Formula  Space group  Theory  Result
InPO3  P-421c  r²SCAN+rVV10  electrons per atom (filled shells, In 5s) 1.8; band centre from the valence band top (filled shells, In 5s) -2.06 eV; electrons per atom (filled shells, In 5p) 0.6; band centre from the valence band top (filled shells, In 5p) -4.16 eV; electrons per atom (filled shells, P 3p) 1.1; band centre from the valence band top (filled shells, P 3p) -7.57 eV
C16H15N3O2  Cc  r²SCAN+rVV10  electrons per atom (filled shells, C 2p) 2.8; band centre from the valence band top (filled shells, C 2p) -5.41 eV; electrons per atom (filled shells, H 1s) 0.7; band centre from the valence band top (filled shells, H 1s) -6.20 eV; electrons per atom (filled shells, O 2p) 4.2; band centre from the valence band top (filled shells, O 2p) -5.04 eV
Sc6Ru5Ge  Immm  r2SCAN  electrons per atom (filled shells, Ge 4p) 3.2; band centre from the Fermi level (filled shells, Ge 4p) -3.04 eV
K3Mg2CdCl9  P-3m1  r²SCAN+rVV10  electrons per atom (filled shells, K 3p) 6.0; band centre from the valence band top (filled shells, K 3p) -11.67 eV; electrons per atom (filled shells, Cd 4d) 10; band centre from the valence band top (filled shells, Cd 4d) -6.65 eV; electrons per atom (filled shells, Cl 3p) 5.8; band centre from the valence band top (filled shells, Cl 3p) -1.37 eV
La2PtSn3  Pmm2  r2SCAN  electrons per atom (filled shells, La 5d) 2.1; band centre from the Fermi level (filled shells, La 5d) -2.30 eV; electrons per atom (filled shells, La 4f) 0.2; band centre from the Fermi level (filled shells, La 4f) -1.66 eV; electrons per atom (filled shells, Pt 5d) 9.1; band centre from the Fermi level (filled shells, Pt 5d) -3.42 eV
La2Ni3Si6  Cmmm  r2SCAN  electrons per atom (filled shells, Si 3p) 2.8; band centre from the Fermi level (filled shells, Si 3p) -3.77 eV
SrPd2Au4  I4/mmm  r2SCAN  electrons per atom (filled shells, Pd 4d) 9.5; band centre from the Fermi level (filled shells, Pd 4d) -2.10 eV; electrons per atom (filled shells, Au 5d) 9.8; band centre from the Fermi level (filled shells, Au 5d) -4.16 eV
C26H30Cl2F2N4O2Pd  P-1  r²SCAN+rVV10  electrons per atom (filled shells, C 2p) 2.7; band centre from the valence band top (filled shells, C 2p) -4.93 eV; electrons per atom (filled shells, O 2p) 4.6; band centre from the valence band top (filled shells, O 2p) -3.30 eV; electrons per atom (filled shells, Cl 3p) 5.5; band centre from the valence band top (filled shells, Cl 3p) -1.67 eV
Ag6NbF12  R-3  r2SCAN  electrons per atom (filled shells, Ag 4d) 9.8; band centre from the Fermi level (filled shells, Ag 4d) -1.43 eV; electrons per atom (filled shells, Nb 4d) 2.2; band centre from the Fermi level (filled shells, Nb 4d) -7.01 eV; electrons per atom (filled shells, F 2p) 5.6; band centre from the Fermi level (filled shells, F 2p) -4.77 eV
Pb2CeS4  Pbam  r²SCAN+rVV10  electrons per atom (filled shells, S 3p) 4.6; band centre from the valence band top (filled shells, S 3p) -2.05 eV
EuVF6  R-3  r²SCAN+U  electrons per atom (filled shells, Eu 5d) 0.8; band centre from the Fermi level (filled shells, Eu 5d) -5.39 eV; electrons per atom (filled shells, Eu 4f) 6.3; band centre from the Fermi level (filled shells, Eu 4f) -1.04 eV; electrons per atom (filled shells, V 3d) 2.8; band centre from the Fermi level (filled shells, V 3d) -3.16 eV
Rb2UOCl5  I4mm  r²SCAN+U  electrons per atom (filled shells, O 2p) 4.3; band centre from the valence band top (filled shells, O 2p) -2.67 eV; electrons per atom (filled shells, Cl 3p) 5.4; band centre from the valence band top (filled shells, Cl 3p) -2.17 eV
Ba2Cd2As2O  P63/mmc  r²SCAN+rVV10  electrons per atom (filled shells, Ba 5p) 5.9; band centre from the valence band top (filled shells, Ba 5p) -12.76 eV; electrons per atom (filled shells, Cd 4d) 10; band centre from the valence band top (filled shells, Cd 4d) -8.53 eV; electrons per atom (filled shells, As 4s) 1.8; band centre from the valence band top (filled shells, As 4s) -10.04 eV
LaRhGeSi2  I4mm  r2SCAN  electrons per atom (filled shells, La 5d) 2.2; band centre from the Fermi level (filled shells, La 5d) -3.26 eV; electrons per atom (filled shells, La 4f) 0.2; band centre from the Fermi level (filled shells, La 4f) -1.90 eV; electrons per atom (filled shells, Rh 4d) 8.4; band centre from the Fermi level (filled shells, Rh 4d) -3.49 eV
La2IrAl8  P4/mmm  r2SCAN  electrons per atom (filled shells, Al 3p) 1.9; band centre from the Fermi level (filled shells, Al 3p) -3.12 eV
Mn2MoGa  P4/mmm  r2SCAN  electrons per atom (filled shells, Mn 3d) 5.6; band centre from the Fermi level (filled shells, Mn 3d) -2.90 eV; electrons per atom (filled shells, Mo 4d) 5.4; band centre from the Fermi level (filled shells, Mo 4d) -2.59 eV; electrons per atom (filled shells, Ga 4s) 1.2; band centre from the Fermi level (filled shells, Ga 4s) -7.25 eV
La7BiSb2N2  I4/mmm  r²SCAN+rVV10  electrons per atom (filled shells, N 2p) 3.8; band centre from the Fermi level (filled shells, N 2p) -3.39 eV
cubic perovskite RbYbF3  -  r2SCAN  electrons per atom (filled shells, F 2p) 5.6; band centre from the Fermi level (filled shells, F 2p) -8.29 eV
AgSe  P-1  r2SCAN  electrons per atom (filled shells, Ag 4d) 9.8; band centre from the valence band top (filled shells, Ag 4d) -4.09 eV; electrons per atom (filled shells, Se 4p) 4.5; band centre from the valence band top (filled shells, Se 4p) -3.38 eV
RhZnGa4  I4/mcm  r2SCAN  electrons per atom (filled shells, Ga 4p) 2.1; band centre from the Fermi level (filled shells, Ga 4p) -3.78 eV
ordered Ba0.5Ca0.5PtZn  P-3m1  r2SCAN  electrons per atom (filled shells, Ba 5p) 6.0; band centre from the Fermi level (filled shells, Ba 5p) -13.80 eV; electrons per atom (filled shells, Pt 5d) 9.5; band centre from the Fermi level (filled shells, Pt 5d) -3.00 eV; electrons per atom (filled shells, Zn 3d) 10; band centre from the Fermi level (filled shells, Zn 3d) -7.47 eV
CuCd2(AsO4)2  P-1  r²SCAN+U  electrons per atom (filled shells, Cu 3d) 9.2; band centre from the valence band top (filled shells, Cu 3d) -3.28 eV; electrons per atom (filled shells, Cd 4d) 9.9; band centre from the valence band top (filled shells, Cd 4d) -6.24 eV; electrons per atom (filled shells, As 4s) 0.5; band centre from the valence band top (filled shells, As 4s) -8.64 eV
Cs2Tl3F5  C2/m  r2SCAN  electrons per atom (filled shells, Cs 5p) 5.9; band centre from the valence band top (filled shells, Cs 5p) -6.77 eV; electrons per atom (filled shells, Tl 6s) 1.8; band centre from the valence band top (filled shells, Tl 6s) -2.97 eV; electrons per atom (filled shells, Tl 6p) 0.6; band centre from the valence band top (filled shells, Tl 6p) -3.23 eV
C8H10MnN12  P-1  r²SCAN+rVV10  electrons per atom (filled shells, H 1s) 0.5; band centre from the valence band top (filled shells, H 1s) -7.63 eV
KFe3(SO4)2(OH)6  R-3m  r²SCAN+U  electrons per atom (filled shells, K 3p) 6.0; band centre from the valence band top (filled shells, K 3p) -11.18 eV; electrons per atom (filled shells, Fe 3d) 5.6; band centre from the valence band top (filled shells, Fe 3d) -6.10 eV; electrons per atom (filled shells, H 1s) 0.3; band centre from the valence band top (filled shells, H 1s) -6.30 eV
Ba6PtSb2N  P21/c  r²SCAN+rVV10  electrons per atom (filled shells, Ba 5p) 6.0; band centre from the Fermi level (filled shells, Ba 5p) -14.38 eV; electrons per atom (filled shells, Pt 5d) 9.5; band centre from the Fermi level (filled shells, Pt 5d) -3.28 eV; electrons per atom (filled shells, Sb 5s) 1.8; band centre from the Fermi level (filled shells, Sb 5s) -9.04 eV
MnCu6Ga  P-6m2  r2SCAN  electrons per atom (filled shells, Ga 4p) 3.0; band centre from the Fermi level (filled shells, Ga 4p) -4.10 eV
TiFe4Pd  F-43m  r2SCAN  electrons per atom (filled shells, Ti 3d) 2.9; band centre from the Fermi level (filled shells, Ti 3d) -1.80 eV; electrons per atom (filled shells, Fe 3d) 6.8; band centre from the Fermi level (filled shells, Fe 3d) -2.52 eV; electrons per atom (filled shells, Pd 4d) 9.3; band centre from the Fermi level (filled shells, Pd 4d) -3.34 eV
CuMnPtS4  Imma  r2SCAN  electrons per atom (filled shells, Cu 3d) 9.7; band centre from the Fermi level (filled shells, Cu 3d) -2.56 eV; electrons per atom (filled shells, Mn 3d) 5.3; band centre from the Fermi level (filled shells, Mn 3d) -3.63 eV; electrons per atom (filled shells, Pt 5d) 8.2; band centre from the Fermi level (filled shells, Pt 5d) -4.81 eV
URuGa5  P4/mmm  r2SCAN  electrons per atom (filled shells, U 6d) 3.2; band centre from the Fermi level (filled shells, U 6d) -3.11 eV; electrons per atom (filled shells, U 5f) 2.9; band centre from the Fermi level (filled shells, U 5f) -0.58 eV; electrons per atom (filled shells, Ru 4d) 7.5; band centre from the Fermi level (filled shells, Ru 4d) -2.30 eV
Pb3TcO6  Cmc21  r²SCAN+rVV10  electrons per atom (filled shells, O 2p) 4.8; band centre from the valence band top (filled shells, O 2p) -4.53 eV
ZrTaN3  Pnma  r2SCAN  electrons per atom (filled shells, Zr 4d) 2.1; band centre from the valence band top (filled shells, Zr 4d) -3.96 eV; electrons per atom (filled shells, Ta 5d) 2.6; band centre from the valence band top (filled shells, Ta 5d) -4.32 eV; electrons per atom (filled shells, N 2p) 4.1; band centre from the valence band top (filled shells, N 2p) -3.48 eV